First-principles data

formula  space group  case  functional  remark  result
elementary step cyclo[CH₂CH₂CH₂CHCH]* → cyclo[CH₂CH₂CHCHCH]* + H* on the Ni(111) surface  -  -  rev-vdW-DF2  not checked against measurements  reaction energy (each species adsorbed separately) -0.19 eV
c-Si  -  Cdᵢ center, spin magnetic moments of 1 and 0 μB in charge states +1 and 0, respectively, metastable in charge state +1  DD-r2SCAN  one charge is never the lowest (negative U); one vibration describes it poorly; such values missed their lab check  Huang Rhys factor (charge +1, from the geometry of charge 0) 19; effective phonon energy (charge +1, along the +1/0 configuration coordinate) 9 meV; Huang Rhys factor (charge 0, from the geometry of charge +1) 50; effective phonon energy (charge 0, along the +1/0 configuration coordinate) 12 meV; emission width at 0 K (electron capture at charge +1) 0.07 eV
gaseous SiCl3(NHMe)  -  -  PBE0-D3(BJ)  -  shortest Si-Cl distance (centre to ligand) 2.032 Å; longest Si-Cl distance (centre to ligand) 2.045 Å; Si-N distance (centre to ligand) 1.680 Å; intrinsic atomic orbital charge on the central Si 1.25 e; Bader charge on the central Si 3.02 e
unsupported (001) nanosheet comprising 6 cationic layers of m-ZrO₂ (P21/c)  -  adsorbate density 1 NH₃/27 Å² on each face  PBEsol on r2SCAN+rVV10 geometries  not checked against measurements  surface energy (mean of both faces, relative to the crystal and free NH3 at 0 K) 0.71 J/m2; energy relative to the bulk monoclinic (P21/c) phase and free NH3 at 0 K 197.8 meV per cation; energy change from the bare film (per NH3 taken up, negative if favorable) -1.405 eV
Ge-doped polar orthorhombic ZrO₂ (Pca2₁) with Ge on 6.25% of cation sites  -  one Zr₃₀Ge₂O₆₄ quasi-random supercell as a single-domain (001) film, equibiaxial strain of -2%, Voigt axes set with 1 on the long axis and 3 on the polarization vector counted from the fluorite structure  DFT-LDA  not checked against measurements  piezoelectric constant d33,f of a clamped film (along its normal) -3.57 pm/V
Sb adsorbed on free-standing single-layer GaS  -  -  rev-vdW-DF2  -  most stable charge with Fermi level in mid gap 0.00 e
elementary step AlH(CH₃)₂Cl* + CoCl* → AlH(CH₃)Cl* + Co(CH₃)Cl* on Al/Co-terminated CoAl(110)  -  -  harmonic transition-state theory on RPBE//rev-vdW-DF2  only an estimate, as no saddle converged; further bonds break past the saddle  log10 of the backward rate constant in s⁻¹ (300 °C, per site at unit coverages) 5.3
monoclinic HfO₂  -  C_O–Hᵢ, charge 0, spin 1/2, on the O site with 3 Hf at a mean 2.08 Å, about C1 symmetry, nucleus: C with 1 H at 1.10 Å and 3 Hf at 2.18 to 2.30 Å, part of the defect and with the most spin  hybrid DFT (HSE06)  this charge is never the stable one  principal ¹³C hyperfine value (smallest in size) -12.8 MHz; principal ¹³C hyperfine value (middle in size) -15.1 MHz; principal ¹³C hyperfine value (largest in size) 177 MHz; core-polarization part of the isotropic ¹³C hyperfine coupling -72.5 MHz
β-Si3N4  P63/m  interstitial Rh, net spin 1 μB at charge 0 and 0 μB at charge -1  DD-r2SCAN  such values missed their lab check  relaxation energy (charge 0, from the geometry of charge -1) 1.08 eV; Huang Rhys factor (charge 0, from the geometry of charge -1) 48; effective phonon energy (charge 0, along the 0/-1 configuration coordinate) 19 meV; relaxation energy (charge -1, from the geometry of charge 0) 1.26 eV; Huang Rhys factor (charge -1, from the geometry of charge 0) 49; effective phonon energy (charge -1, along the 0/-1 configuration coordinate) 22 meV
Nb  Im3̄m, no. 229  free-standing 3.05 nm thick (110) film, number of atomic layers N = 13  PBEsol on rescaled r2SCAN geometries  not checked against measurements  excess energy over the bulk crystal (0 K) 0.168 eV/atom; excess energy per nominal surface area (0 K) 2.30 J/m²
adsorbate-free Cu(111)  -  C atom (in C5H5Ru; bonded to H, 2 C and Ru; one of 5 alike) of the adsorbed product of the step RuCp2 → Ru(C5H5)* + C5H5*, adsorption density 1.14 nm⁻²  PBEsol ΔSCF on r2SCAN+rVV10 geometries  its lab check passed, but had no case like this; the product may have lower forms  core-level C 1s binding energy (from the Fermi level, calibrated to one measured line) 284.60 eV
an extra Cu atom in amorphous Y2O3  -  mean over cells' lowest sites  HSE06 on r2SCAN geometries  not checked against measurements; a learned potential made the glass  transition level above valence band (+2/+1) 2.06 eV
amorphous Al₂O₃ with no terminating surface groups  -  full inhibitor layer of aniline (bound by aniline → C6H6N* + H*), 2.7 molecules per nm² in a 1.11 nm² surface cell  r2SCAN+rVV10  one patch of a glass that a learned potential made  diameter of the widest opening once the most weakly held molecule is removed 6.0 Å; fraction of the surface covered by the molecules' van der Waals spheres 0.68; diameter of the widest opening 4.4 Å; mean height of the molecules' top atoms above the surface 5.5 Å
C1 Ta1  Fm3̄m, no. 225  vacancy-mediated migration of Mn, replacing carbon, paired with a vacancy on the C sublattice, rich limits from elemental solids or vacancy formation energy falling to zero, secondary compounds ignored  PBEsol on r2SCAN geometries  the same calculation in r2SCAN missed its lab check; diffusion in real samples may be far faster  activation energy of diffusion with equilibrium vacancies (Ta-rich) 2.00 eV; activation energy of diffusion with equilibrium vacancies (C-rich) 2.43 eV
a-InGaZnO (In:Ga:Zn = 5:1:6)  -  11 O atoms (those within 4 Å of the defect) at an O vacancy (charge +2; the missing O was bonded to 3 In; nearest metals In at 2.3 Å, In at 2.5 Å, In at 3.0 Å, In at 3.2 Å and In at 3.3 Å)  DFT (r2SCAN)  not checked against measurements; a learned potential made the glass; includes a lasting rearrangement of the glass; without the cell's charged background, about 0.2 eV higher per unit of positive charge  mean initial-state O 1s binding-energy shift (relative to the same atoms without the defect) 0.17 eV
Ti vacancy (V_Ti) in amorphous TiB₂  -  avg. over sites  RPBE on r2SCAN geometries  not checked against measurements; a learned potential made the glass; sites were chosen for an easy hop of the host's atom  formation energy (against bulk Ti) 3.12 eV